Task: estimate the RPBE//rev-vdW-DF2 result for Ru(hfac)2(CO)2 adsorbed on Ru(0001) precovered with 13.2 Al per nm² (1.59 nm² cell, hfac: hexafluoroacetylacetonate) (remark: the same calculation in rev-vdW-DF2 missed its lab check on clean surfaces; the surface itself rearranges; an adsorbed state may be short-lived; the search may have missed a lower arrangement of the layer; the clean surface was searched harder than the layer).
Answer: weakening of adsorption relative to the clean surface (positive if weaker) -0.94 eV

Q: What does r2SCAN+rVV10//rev-vdW-DF2 give for HCHO adsorbed on the Mo(110) surface with 2.3 preadsorbed Cp ligands per nm² (1.75 nm² cell) (remark: the same calculation in rev-vdW-DF2 missed its lab check on clean surfaces; the clean surface's cell may differ in width)?
A: The weakening of adsorption relative to the clean surface (positive if weaker) is 0.02 eV.